DFT results

Fe4Sr4O11 (space group Cmmm), -3% [001] uniaxial strain, lateral dimensions fixed / r2SCAN meta-GGA / magnetic moment: 0.9 Bohr magnetons per atom
Ag3Co (space group Pmmm) / r2SCAN meta-GGA / magnetic moment: 0.5 Bohr magnetons per atom
Na2VMn2O7 (space group P-1) / PBE+U / magnetic moment: 0.6 Bohr magnetons per atom
Mn6SrBa2O15 (space group C2/m) / PBE+U / magnetic moment: 0.8 Bohr magnetons per atom